Q: What does rev-vdW-DF2//r²SCAN+rVV10 give for the reaction N-H* + MoCl5 → N-MoCl4* + HCl on aminated m-HfO2(001) with 3.8 bridging NH2/nm² and 3.8 bridging OH/nm² (A = 1.06 nm² per cell) (remark: not checked against measurements; other bonds change too; the slab has a lower form)?
A: The ΔE_rxn (separated reactants → adsorbed products) is -1.95 eV, the reaction energy from the separated reactants to the separated products is -1.44 eV and the energy of desorption of the volatile product is 0.51 eV.

Q: What does rev-vdW-DF2//r²SCAN+rVV10 give for the reaction C2H5S* + H2 → EtSH + H* at a full inhibitor layer of ethanethiol (bound by EtSH → C2H5S* + ½ H2; 5.0 per nm²) on clean (100) surface of TiN (A = 1.78 nm² per cell) (remark: r2SCAN+rVV10 missed its lab check on layers' densities and losses)?
A: The reaction energy from the separated reactants to the separated products is 1.61 eV.

Task: estimate the r²SCAN+rVV10 result for the reaction CoCp(CO)2 → Co(C5H5)(CO)* + CO* (CoCp(CO)2 = dicarbonyl(cyclopentadienyl)cobalt) at a full inhibitor layer of acetylacetone (enol) (bound by Hacac → C5H7O2* + ½ H2; 2.7 per nm²) on Cu (111), bare (A = 1.48 nm² per cell) (remark: not checked against measurements; the inhibitors move aside, over an unknown barrier).
Answer: ΔE_rxn (separated reactants → adsorbed products) -0.93 eV

Task: estimate the r²SCAN+rVV10 result for the reaction Mo(PhEt)2 → Mo(PhEt)* + PhEt (Mo(PhEt)2 = bis(ethylbenzene)molybdenum) on α-cristobalite SiO2(101) surface with 4.9 Cl atoms per nm² (A = 1.63 nm² per cell) (remark: not checked against measurements).
Answer: reaction energy from the separated reactants to the separated products 2.22 eV

Task: estimate the rev-vdW-DF2//r²SCAN+rVV10 result for the reaction HfCl4 → HfCl3* + Cl* at a full inhibitor layer of (tert-butyl)(dimethylamino)dimethylsilane (bound by SiMe2(tBu)(NMe2) → SiC8H20N* + ½ H2; 2.0 per nm²) on W (110), bare (A = 1.48 nm² per cell) (remark: not checked against measurements; the inhibitors move aside, over an unknown barrier).
Answer: ΔE_rxn (separated reactants → adsorbed products) -0.73 eV

Q: What does HSE06-D3(BJ)//r²SCAN+rVV10 give for the reaction O-H* + Ru(dmpd)2 → O-Ru(dmpd)* + Hdmpd (Ru(dmpd)2 = bis(2,4-dimethylpentadienyl)ruthenium) on OH-terminated amorphous Al2O3 (7.2 OH nm⁻²) (A = 2.22 nm² per cell) (remark: not checked against measurements; one patch of a glass that a learned potential made; the slab has a lower form)?
A: The ΔE_rxn (separated reactants → adsorbed products) is -0.31 eV, the reaction energy from the separated reactants to the separated products is 0.32 eV and the energy of desorption of the volatile product is 0.63 eV.